Simulation summary

Q: What does r²SCAN give for Y3ZnAl2 (space group P4/mmm)?
A: The size of the Al NMR quadrupolar coupling CQ is 3.16 MHz and the highest-frequency Al NQR line is 0.949 MHz.

Q: What does r²SCAN give for SrPd2Al (space group P63/mmc)?
A: The size of the Pd NMR quadrupolar coupling CQ is 89.6 MHz, the highest-frequency Pd NQR line is 26.9 MHz, the zz component of the Al electric-field-gradient tensor in its principal axis system is 3.20 ×10²¹ V/m², the electric field gradient asymmetry η at the aluminum nucleus is 0.00, the size of the Al NMR quadrupolar coupling CQ is 11.3 MHz and the highest-frequency Al NQR line is 3.40 MHz.

Task: estimate the r2SCAN+rVV10 result for Al2BaSe4 (space group I422).
Answer: size of the Al NMR quadrupolar coupling CQ 2.15 MHz, highest-frequency Al NQR line 0.610 MHz, zz component of the Se electric-field-gradient tensor in its principal axis system -13.3 ×10²¹ V/m² and electric field gradient asymmetry η at the selenium nucleus 0.39

Task: estimate the r²SCAN result for ScAsSe (space group Pnma).
Answer: size of the As NMR quadrupolar coupling CQ 189 MHz, highest-frequency As NQR line 95.4 MHz, zz component of the Se electric-field-gradient tensor in its principal axis system -3.34 ×10²¹ V/m² and electric field gradient asymmetry η at the selenium nucleus 0.88